Q: What does LDA give for Ga5Sb3Se3 (Pmm2) (remark: doubtful: it includes the strain energy of another functional's geometry)?
A: The E_form is -0.3 eV atom⁻¹.